HSE06 gives the complex formed by manganese replacing gallium and a beryllium interstitial in GaN (charge +2, spin 2, about Cs symmetry, nucleus: Ga with 4 N at 1.93 to 1.97 Å, 3.2 Å from the atom with the most spin, mean of 2 alike) (remark: the isotropic part lacks core polarization) a ⁶⁹Ga isotropic hyperfine coupling of 17.2 MHz and a ⁶⁹Ga anisotropic hyperfine parameter b (A∥ = a + 2b) of 1.21 MHz.